DFT results

[HSE06 hybrid DFT] an As dangling bond (backed by one As, one Ga and one In) with S in place of the As near the interface of Al2O3 on As-terminated In0.5Ga0.5As(001), 1.3 Å into the In0.5Ga0.5As from interface 2, the lower As-terminated (001) face of In0.5Ga0.5As against Al2O3 (remark: one site in one model; one charge is only metastable; this method missed its lab check): 0/-1 CTL relative to the In₀.₅Ga₀.₅As VBM = 0.85 eV, 0/-2 CTL relative to the In₀.₅Ga₀.₅As VBM = 0.74 eV, -1/-2 CTL relative to the In₀.₅Ga₀.₅As VBM = 0.62 eV